According to DFT-r2SCAN, Ca5MnS6 [C2/m, monoclinic] has an electron density of states mass of 1.3 m_e, an effective density of conduction states at 300 K of 3.7e+19 per cm³, a distance to the next conduction band of its spin of 0.43 eV, a hole mass of 7.6 m_e, a hole density of states mass of 5.9 m_e and an effective density of valence states at 300 K of 3.6e+20 per cm³. At the r²SCAN+U shifted to the HSE06 gap level, Sr4Fe3WO12 [P4/mmm] shows a refractive index at long wavelengths of 2.61, an electronic permittivity of 6.82, a refractive index at 589 nm of 2.01, a birefringence at long wavelengths of 0.439, a birefringence at 589 nm of 0.671 and an onset of direct absorption at 1 per μm of 1.20 eV. At the DFT-r2SCAN level, Li3Sr2TaN4 [Pnnm] shows a bulk modulus of 93 GPa. According to DFT-r2SCAN, RbCr2PaO8 [C2/m, monoclinic] has an other spins edge below the valence band top of 2.31 eV and an other spins edge above the conduction band bottom of 0.63 eV. At the r²SCAN+U+rVV10 level, CsTl2MnBr8 [P2/m, monoclinic] shows a nearest neighbours (Mn–Br) of 2.48 Å, a nearest neighbours (Br–Br) of 2.87 Å, a nearest neighbours (Tl–Br) of 3.27 Å and a nearest neighbours (Cs–Br) of 3.77 Å. According to DFT-r2SCAN, OsAsSe [P21/c, monoclinic] has a field gradient Vzz (As) of 26.5 ×10²¹ V/m², a field gradient's asymmetry (As) of 0.11, a quadrupole coupling size (As) of 199 MHz, a highest NQR line (As) of 99.7 MHz, a field gradient Vzz (Se) of -7.57 ×10²¹ V/m² and a field gradient's asymmetry (Se) of 0.24. At the DFT-r2SCAN level, Li2SrYF8 [I-4, tetragonal] shows a net moment of 0.08 μB/atom. At the DFT-r2SCAN level, Pd4PtBi2 [C2/m] shows a reflectance (450 nm) of 56 %, a reflectance (550 nm) of 59 %, a reflectance (633 nm) of 60 % and a reflectance (650 nm) of 61 %. According to DFT-r2SCAN, CrNiAl2 [P4/mmm, tetragonal] has a reflectance (450 nm) of 46 %, a reflectance (550 nm) of 51 %, a reflectance (633 nm) of 52 % and a reflectance (650 nm) of 52 %. At the DFT-HSE06 level, K2La2US6 [C2/m] shows a calculated least direct gap of 2.83 eV. At the DFT-r2SCAN level, La3CuIn3Ge2 [P-62m, hexagonal] shows an electrons per atom (filled shells, Ge 4p) of 2.8 and a band centre from the Fermi level (filled shells, Ge 4p) of -2.20 eV. According to DFT-HSE06, NiCoCl4 [P2/m] has a calculated band gap of 4.15 eV. According to DFT-r2SCAN, M'-YTaO4 [P2/c] has a mean Bader basin volume (Y) of 11.9 Å³, a mean Bader basin volume (Ta) of 9.4 Å³ and a mean Bader basin volume (O) of 13.1 Å³. At the DFT-r2SCAN level, NbAl10 [Fd-3m] shows an electrons per atom (filled shells, Nb 4d) of 5.0, a band centre from the Fermi level (filled shells, Nb 4d) of -2.69 eV, an electrons per atom (filled shells, Al 3p) of 2.0 and a band centre from the Fermi level (filled shells, Al 3p) of -3.94 eV. At the DFT-r2SCAN level, YNiRh4Ga2 [P4/mmm, tetragonal] shows a plasma frequency of 1.67 eV, a rms Fermi velocity of 2.65 ×10⁵ m/s, a resistivity times mean free path of 52.7 ×10⁻¹⁶ Ω m², a lowest plasma frequency of 1.63 eV, a highest plasma frequency of 1.75 eV and a resistivity times mean free path along best axis of 50.5 ×10⁻¹⁶ Ω m². According to r²SCAN shifted to the HSE06 gap, ZnIrNbO6 [P42nm] has a refractive index at long wavelengths of 2.87, an electronic permittivity of 8.22, a refractive index at 589 nm of 3.49, a birefringence at long wavelengths of 0.102, a birefringence at 589 nm of 0.291 and an onset of direct absorption at 1 per μm of 1.49 eV.